## Sc3Au2CuZn3 (P-62m), (10-10) surface, 6.1 Å film
PBEsol results
surface energy: 1.63 J/m²

## TiPd4(001) surface (I4/m), 3.8 Å film
mBEEF results
remark: doubtful: it includes the strain energy of another functional's geometry
surface energy: 1.58 J/m²

## Ca2NiC2(010) surface (P-3m1), 4.4 Å film
r2SCAN results
surface energy: 0.63 J/m²

## TaNi5(100) surface (Cmmm), 7.2 Å film
r2SCAN results
surface energy: 2.69 J/m²

## IrCo(10-10) surface (P-3m1), 9.2 Å film
PBEsol results
surface energy: 2.68 J/m²

## CaCu2As2(11-20) surface (P-3m1), 6.0 Å film
r2SCAN results
surface energy: 0.81 J/m²

## BaCa2Mg(110) surface (P4mm), 8.7 Å film
r2SCAN+SOC results
remark: doubtful: it includes the strain energy of another functional's geometry
surface energy: 0.46 J/m²

## Ti3WCo2(101) surface (P4/mmm), 11.5 Å film
vdW-DF3-opt1 results
remark: doubtful: it includes the strain energy of another functional's geometry
surface energy: 2.89 J/m²

## bcc Ta(311) surface, 3.5 Å film
r2SCAN results
surface energy: 2.85 J/m²
measured: Ta (bcc, Im-3m): mean surface energy = 2.9 J/m² (value for 0 K)

## Mo5Al3(001) surface (I4/mcm), 8.8 Å film
PBEsol results
surface energy: 2.51 J/m²

## MgAg3ZnGa(100) surface (P21/m), 14.8 Å film
rMS-RPBEl results
remark: doubtful: it includes the strain energy of another functional's geometry
surface energy: 0.95 J/m²

## NiAlS2 (I-42d), (110) surface, 7.3 Å film
mBEEF results
remark: doubtful: it includes the strain energy of another functional's geometry
surface energy: 0.28 J/m²

## Li2MgTiO4(100) surface (I-4m2), 6.0 Å film
r2SCAN+D3(BJ)-ATM results
surface energy: 1.14 J/m²

## TaAuAg (P4/nmm), (110) surface, 6.0 Å film
PBEsol results
surface energy: 1.86 J/m²

## Ag7Cu3(110) surface (P4/mmm), 4.0 Å film
EAM (force field) results
surface energy: 1.03 J/m²

## Sc2Fe3Cu(10-10) surface (P63/mmc), 8.3 Å film
r2SCAN results
surface energy: 1.79 J/m²

## Mg2GeO4(001) surface (Fddd), 10.8 Å film
r2SCAN results
surface energy: 1.18 J/m²

## SrCo2Ga2 (P4/nmm), (100) surface, 10.4 Å film
PBEsol results
surface energy: 1.24 J/m²

## Hf2NiCu3Ga2(11-20) surface (P3m1), 6.2 Å film
HSEsol results
remark: doubtful: it includes the strain energy of another functional's geometry
surface energy: 2.10 J/m²

## Cd3Zn2SeTe4 (I-4m2), (100) surface, 8.8 Å film
MACE-MPA-0 (machine-learned potential) results
surface energy: 0.16 J/m²

## K3VO4(100) surface (I-42m), 11.1 Å film
PBEsol results
surface energy: 0.29 J/m²

## U2SbN2(11-20) surface (P-3m1), 7.6 Å film
MACE-MPA-0 (machine-learned potential) results
surface energy: 1.06 J/m²

## SrTiO3(11-20) surface (R-3), 8.0 Å film
r2SCAN results
surface energy: 0.69 J/m²

## Sn2Te5(010) surface (C2/m), 4.3 Å film
WC results
remark: doubtful: it includes the strain energy of another functional's geometry
surface energy: 0.36 J/m²

## HfVO4(010) surface (P2/c), 10.2 Å film
HSE06 results
surface energy: 0.85 J/m²

## NbPtSi(110) surface (Pnma), 4.9 Å film
r2SCAN results
surface energy: 2.18 J/m²

## LiSeAsS(010) surface (Cm), 5.3 Å film
r2SCAN results
surface energy: 0.14 J/m²

## Ga2Ti2O7(010) surface (P21/c), 14.7 Å film
r2SCAN results
surface energy: 1.06 J/m²

## AgZn2Ga(110) surface (P4/mmm), 7.2 Å film
r2SCAN results
surface energy: 0.47 J/m²

## V2In(110) surface (I4/mmm), 4.5 Å film
TM results
surface energy: 2.08 J/m²

## LiAuS2(100) surface (C2/m), 10.1 Å film
PET-OMat-S (machine-learned potential) results
surface energy: 0.15 J/m²

## V2Ru (Cmcm), (010) surface, 12.6 Å film
vdW-DF results
remark: doubtful: it includes the strain energy of another functional's geometry
surface energy: 2.23 J/m²